At the HSE level, Na2Al2O(BO3)2 (space group P-31c) shows a high-frequency dielectric constant ε∞ of 2.34, a refractive index (RI) of 1.53, an optical anisotropy Δn of 0.079, a normal-incidence reflectance below the band gap of 0.044 and a clamped-ion polarisability of 11.3 Å³ per formula unit.
According to r2SCAN+rVV10, ScPSe2S2 (space group P-1) (at 300 K) has a median phonon mean free path for heat conduction of 32 nm, a median speed of heat-carrying phonons of 2.0 km/s and a median heat-carrier lifetime of 13 ps.